{"compound": "SnHgSe", "space_group": "#67", "system": "at 3 GPa", "method": "r²SCAN", "lattice constant a [Å]": 5.837, "lattice constant b [Å]": 5.949, "lattice constant c [Å]": 8.766, "density [g/cm³]": 8.691, "mean distance to the nearest neighbour [Å]": 2.812, "shortest distance from Hg to its first shell of neighbours [Å]": 2.918}
{"compound": "ZnBeS2", "space_group": "#115", "system": "at 1.5 GPa", "method": "SCAN", "volume [Å³/atom]": 16.5}
{"compound": "MgRh2NiC", "space_group": "P4/mmm", "system": "-2.4% biaxial strain in the (110) plane", "method": "MACE-MPA-0 (machine-learned potential)", "remark": "without LO-TO splitting", "top optical phonon [cm-1]": 508}
{"compound": "YBa2SbO6", "space_group": "#148", "method": "GAM", "energy of formation [eV/atom]": -2.41}
{"compound": "ZnCdSn2O6", "space_group": "R3", "method": "TASK", "theoretical smallest direct gap [eV]": 2.529}
{"compound": "W2RhCo", "space_group": "I4/mmm", "method": "HSE06", "remark": "without LO-TO splitting", "top optical phonon [cm-1]": 272}
{"compound": "Sr4GeS5", "space_group": "#79", "method": "optB88-vdW", "remark": "doubtful", "mean electron mass [m_e]": 0.44}
{"compound": "BaCa3Zn4Ge4", "space_group": "C2/m", "system": "-2.4% uniaxial strain along [001]", "method": "vdW-DF2", "density of states within about 0.4 eV of the Fermi level [states/eV per atom]": 0.254, "energy relative to the unstrained cell [meV/atom]": 3.514, "uniaxial stress, positive in tension [GPa]": -1.880}
{"compound": "PbFeCo2", "space_group": "#225", "method": "r²SCAN", "net moment [μB/atom]": 1.50}
{"compound": "MoWTa2P4", "space_group": "#156", "method": "PET-OMAD-S (machine-learned potential)", "bulk modulus [GPa]": 211}
{"compound": "K2GeCl6", "space_group": "I4/m", "system": "+3% shear strain between [100] and [001]", "method": "GW (G0W0@PBEsol)", "theoretical band gap [eV]": 4.60}
{"compound": "LaScSbTe", "space_group": "R3m", "system": "on the lattice of LaYSbTe", "method": "r²SCAN", "mean distance to the nearest neighbour [Å]": 3.097, "mean distance from the Sc site to its 6 nearest neighbours [Å]": 3.068}